DFT results

Ag2TlAlS4 [I-4]; DFT (LDA); Hill shear modulus 16.51 GPa; Hill Young's modulus EH 45.91 GPa; elastic stiffness coefficient c11 84.63 GPa; elastic stiffness coefficient c12 64.74 GPa; elastic stiffness coefficient c13 62.49 GPa; elastic stiffness coefficient c33 79.80 GPa
zircon-type YbVO4; DFT-PBEsol (remark: 4f moments left out); maximum spin magnetic moment on a single atom 0.000 μ_B
NbV2B6 [R-3m]; DFT-PBEsol; electronic DOS in a window of about ±0.4 eV centered on the Fermi energy 0.439 states/eV per atom; mixing energy relative to VB2 and NbB2 in the P6/mmm structure 31.06 meV per atom
CrRh(100) [Cmmm], 8.6 Å thick layer; vdW-DF-C09; workfunction 4.69 eV
PdCuAsO(100) [P4/nmm], 7.8 Å thick layer; DFT-HSE06; electronic DOS in a window of about ±0.2 eV centered on the Fermi energy 0.159 states/eV per atom
MgTe [R-3m], 2D slab, layer number N = 1; TASK; valence band maximum below the vacuum level 6.38 eV
Cu2AlBSe4 [I-4], (100) surface, 8.1 Å film; DFT-PBEsol (remark: doubtful: the cells may differ in a second way, such as a distortion that only some of them made, so their differences needn't come from the stated change); E_surf 0.86 J/m²
Ga6N2P3As [P3m1], neutral Ga vacancy (next to 3 N and 1 P), 48-atom cell; HSE12 (remark: doubtful: the moment doesn't fit the electron count, so bands are partly filled on this k-mesh); theoretical largest spacing between adjacent energy levels near the Fermi level 0.206 eV; theoretical energy gap between occupied and unoccupied states 0.000 eV; net spin magnetisation per cell 2 μ_B; maximum spin magnetic moment on a single atom 0.572 μ_B
TaP [I41md], neutral interstitial P, supercell size: 36 atoms, chemical potential limit: P-rich; DFT-PBEsol (remark: doubtful); energy of formation 3.86 eV
BaIrRh2In4(10-10) [R-3m], 5.2 Å thick layer; DFT-HSE06; workfunction 3.49 eV
BaTiNiAs2(100) [I-4m2], 8.0 Å thick layer; r2SCAN+rVV10 (remark: doubtful: it includes the strain energy of another functional's geometry); E_surf 1.24 J/m²
CoNi2Cu [P4/mmm]; DFT-r2SCAN; net magnetization 0.77 μB per atom
Sc5Au4In [P4/mmm]; PET-MAD-S 1.6 (machine-learned potential); atomic volume 20.1 Å3/atom
La2Pd4InAl [P-3m1]; rSCAN; electronic DOS in a window of about ±0.4 eV centered on the Fermi energy 0.522 states/eV per atom
BaPdSn3 [I4mm], neutral Sn vacancy (8-fold site), relative to the pure elements, supercell of 25 atoms; DFT-PBEsol; energy of formation 1.79 eV
HfFe5 [F-43m], Cu incorporated on the Fe sublattice (16-fold site), 1 in every 20 substituted; DFT-r2SCAN; lattice parameter a 6.833 Å; mean distance between the dopant and its 16 nearest neighbours 2.872 Å; volumetric strain based on volume per atom -0.239 %
Sr2OTe [Cmcm]; HISS; theoretical largest spacing between adjacent energy levels near the Fermi level 2.641 eV; theoretical energy gap between occupied and unoccupied states 2.641 eV
MgPd3Au3 [P63/m]; DFT-HSE06; electronic DOS in a window of about ±0.4 eV centered on the Fermi energy 0.222 states/eV per atom
LaZnSi(11-20) [P63/mmc], 8.3 Å thick layer; r2SCAN+rVV10; electronic DOS in a window of about ±0.2 eV centered on the Fermi energy 0.620 states/eV per atom
Tl2LiAgI2Cl2 [Pmm2]; DFT-PBEsol; ΔHf -0.88 eV atom⁻¹
MgPtPd4 [Cmmm], (100) surface, 3.9 Å film; HISS; workfunction 4.54 eV
Ag2B2SSe3(100) [C2], 9.0 Å thick layer; DFT-r2SCAN; E_surf 0.47 J/m²
Cs2PbCl2Br2 [I4/mmm], (100) surface, 8.4 Å film; DFT-r2SCAN; electron affinity χ 2.37 eV
TaCo2Ni(0001) [R-3m], 18.5 Å thick layer; DFT-PBEsol; mean nearest-neighbor separation 2.477 Å; geometric slab thickness excluding atomic radii 16.47 Å; closest atom–atom distance 2.420 Å